1. Al5 As7 In2 (space group I-4m2), biaxially strained by -1.5% in the (110) plane: PET-MAD-S 1.6 (machine-learned potential) volume per atom 24.0 Å³ per atom